DFT results

| formula | functional | remark | result |
|---|---|---|---|
| GeTe(11-20) (R3m)/Cs2ZrCl6(110) (Fm-3m) interface | r2SCAN+rVV10 with HSE06 band edges | - | valence band offset of GeTe with respect to Cs2ZrCl6 3.63 eV; conduction band offset of GeTe with respect to Cs2ZrCl6 -0.587 eV |
| Pbcn Rh2O3(100) on I41/a SrWO4(001) | r2SCAN+rVV10 with HSE06 band edges | - | valence band offset of Rh2O3 with respect to SrWO4 2.65 eV; conduction band offset of Rh2O3 with respect to SrWO4 -0.741 eV |
| Cu2CdGeS4(010) (Pmn2_1)/Sb2Te3(0001) (R-3m) interface | r2SCAN+rVV10 with HSE06 band edges | - | valence band offset of Cu2CdGeS4 with respect to Sb2Te3 -0.995 eV; conduction band offset of Cu2CdGeS4 with respect to Sb2Te3 0.491 eV |
| BaSe3(100) (P-42_1m)/GeS(100) (Pnma) interface | r2SCAN+rVV10 with HSE06 band edges | - | valence band offset of BaSe3 with respect to GeS -1.07 eV; conduction band offset of BaSe3 with respect to GeS -0.898 eV |
| SiSe2(110) (Ibam)/GeSe(100) (Pnma) interface | r2SCAN+rVV10 with HSE06 band edges | - | valence band offset of SiSe2 with respect to GeSe -1.41 eV; conduction band offset of SiSe2 with respect to GeSe -0.0834 eV |
| Sb2Te3(0001) (R-3m)/SrGeTeO6(11-22) (P312) interface | r2SCAN+rVV10 with HSE06 band edges | - | valence band offset of Sb2Te3 with respect to SrGeTeO6 3.25 eV; conduction band offset of Sb2Te3 with respect to SrGeTeO6 -1.79 eV |
| Ba2ZnN2(001) (I4/mmm)/BaCl2(100) (Pnma) interface | r2SCAN+rVV10 with HSE06 band edges | - | valence band offset of Ba2ZnN2 with respect to BaCl2 5.49 eV; conduction band offset of Ba2ZnN2 with respect to BaCl2 0.421 eV |
| DyCl3(010) (Cmcm)/Bi2In4S9(100) (P2_1/m) interface | r2SCAN+rVV10 with HSE06 band edges | 4f levels left out | valence band offset of DyCl3 with respect to Bi2In4S9 -1.25 eV; conduction band offset of DyCl3 with respect to Bi2In4S9 1.23 eV |
| Cs2S(100) (Pnma)/ZnSiAs2(100) (I-42d) interface | r2SCAN+rVV10 with HSE06 band edges | - | valence band offset of Cs2S with respect to ZnSiAs2 0.820 eV; conduction band offset of Cs2S with respect to ZnSiAs2 2.34 eV |
| I-42d CuPN2(101) on P42/mnm TiO2(100) | r2SCAN+rVV10 with HSE06 band edges | - | valence band offset of CuPN2 with respect to TiO2 0.457 eV; conduction band offset of CuPN2 with respect to TiO2 0.371 eV |
| MoSe2(0001) (P6_3/mmc)/MgB9N(0001) (R-3m) interface | r2SCAN+rVV10 with HSE06 band edges | - | valence band offset of MoSe2 with respect to MgB9N 0.364 eV; conduction band offset of MoSe2 with respect to MgB9N -0.588 eV |
| Ag2BaS2(0001) (P-3m1)/AgScSe2(0001) (P-3m1) interface, fit 2 | r2SCAN+rVV10 with HSE06 band edges | - | valence band offset of Ag2BaS2 with respect to AgScSe2 -0.734 eV; conduction band offset of Ag2BaS2 with respect to AgScSe2 -0.0980 eV |
| NaCl(100) (Fm-3m)/PbClF(001) (P4/nmm) interface | r2SCAN+rVV10 with HSE06 band edges | - | valence band offset of NaCl with respect to PbClF -0.00251 eV; conduction band offset of NaCl with respect to PbClF 2.40 eV |
| I4/mmm Ba2ZnN2(110) on F-43m ZnTe(110) | r2SCAN+rVV10 with HSE06 band edges | - | valence band offset of Ba2ZnN2 with respect to ZnTe -0.0881 eV; conduction band offset of Ba2ZnN2 with respect to ZnTe -0.938 eV |
| BaZrO3(100) (Pm-3m)/CdSnAs2(110) (I-42d) interface, fit 4 | r2SCAN+rVV10 with HSE06 band edges | - | valence band offset of BaZrO3 with respect to CdSnAs2 -1.94 eV; conduction band offset of BaZrO3 with respect to CdSnAs2 2.54 eV |
| Fm-3m LiBr(100) on F-43m GaSb(100) | r2SCAN+rVV10 with HSE06 band edges | - | valence band offset of LiBr with respect to GaSb -3.31 eV; conduction band offset of LiBr with respect to GaSb 2.20 eV |
| Dy2O3(110) (Ia-3)/Sb2TeSe2(0001) (R3m) interface | r2SCAN+rVV10 with HSE06 band edges | 4f levels left out | valence band offset of Dy2O3 with respect to Sb2TeSe2 -1.41 eV; conduction band offset of Dy2O3 with respect to Sb2TeSe2 3.58 eV |
| Fm-3m NaF(100) on I-42d AgGaS2(110) | r2SCAN+rVV10 with HSE06 band edges | - | valence band offset of NaF with respect to AgGaS2 -3.48 eV; conduction band offset of NaF with respect to AgGaS2 3.09 eV |
| P212121 Ag2SiO3(001) on P63mc CdSe(10-10) | r2SCAN+rVV10 with HSE06 band edges | - | valence band offset of Ag2SiO3 with respect to CdSe 0.543 eV; conduction band offset of Ag2SiO3 with respect to CdSe 1.11 eV |
| P63/mmc LaSeF(10-10) on I4/mmm SnF4(001) | r2SCAN+rVV10 with HSE06 band edges | - | valence band offset of LaSeF with respect to SnF4 5.36 eV; conduction band offset of LaSeF with respect to SnF4 2.27 eV |
| BN(0001) (P6_3/mmc)/RbLaO2(0001) (R-3m) interface | r2SCAN+rVV10 with HSE06 band edges | - | valence band offset of BN with respect to RbLaO2 -4.03 eV; conduction band offset of BN with respect to RbLaO2 -3.26 eV |
| Pm-3m Rb3AuO(110) on Pnna SnWO4(010) | r2SCAN+rVV10 with HSE06 band edges | - | valence band offset of Rb3AuO with respect to SnWO4 0.905 eV; conduction band offset of Rb3AuO with respect to SnWO4 0.0999 eV |
| MoS2(0001) (P6_3/mmc)/Sr2Sn(101) (Pnma) interface | r2SCAN+rVV10 with HSE06 band edges | - | valence band offset of MoS2 with respect to Sr2Sn -0.709 eV; conduction band offset of MoS2 with respect to Sr2Sn 0.209 eV |
| GdScO3(100) (Pnma)/BaO2(001) (I4/mmm) interface | r2SCAN+rVV10 with HSE06 band edges | 4f levels left out | valence band offset of GdScO3 with respect to BaO2 -0.625 eV; conduction band offset of GdScO3 with respect to BaO2 1.80 eV |